First-principles data

Formula, Space group, System, Functional, Electron affinity [eV]
trigonal ordered Mg0.5Zn0.5Te(11-20) surface, #156, 6.6 Å slab, DFT-PBEsol, 3.4